DFT results

Within r2SCAN, Sr5VSb4 (space group P-6m2) is found to have a maximum local moment m_max of 2.98 μB, a μ0M of 0.00 T, an absolute spin polarisation at the Fermi level of 0.00 % and a FM stabilisation energy against the most favourable competing order of -5 meV per magnetic atom.
Ni2FeSbO6 (space group R3) was studied in HSE06, where its theoretical band gap equals 3.29 eV.
KMn4F12 (space group R-3) was studied in r²SCAN+U, where its calculated density equals 3.25 g/cm3 and its decomposition energy (negative if stable) equals -1 meV per atom.
Within HSE06, La2Si2O7 (space group C2/m) is found to have a theoretical smallest direct gap of 6.33 eV, a calculated density of 4.58 g/cm3 and a decomposition energy (negative if stable) of 51 meV per atom. Experimentally, La2Si2O7 (monoclinic, P21/c) has a density of 4.85 g/cm³.
Within r2SCAN, In2HfGeTe6 (space group P21/m) is found to have a cell volume per atom of 32.5 Å^3/atom.
Lu2FeRuC2 (space group Pmmm) was studied in r2SCAN, where its formation energy from the elements equals -0.30 eV/atom.
Within r²SCAN+U, MnSi2B2O8 (space group P-1) is found to have a formation energy from the elements of -2.78 eV/atom.
Sn2Nb2O5 (space group Pma2) was studied in r²SCAN+rVV10, where its cell volume per atom equals 14.0 Å^3/atom.
Within r²SCAN+rVV10, Ti3PtP2 (space group Pmc21) is found to have a formation energy from the elements of -1.15 eV/atom.
Within r²SCAN+rVV10, CoZn2Sn (space group P42/mnm) is found to have a B0 of 101 GPa.
Within r2SCAN, the (105) surface of Ti2NbV (space group Imm2) is found to have a surface energy γ of 2.13 J/m².
Within r²SCAN+rVV10, Ni2InSb3 (space group P1) is found to have a cell volume per atom of 22.7 Å^3/atom.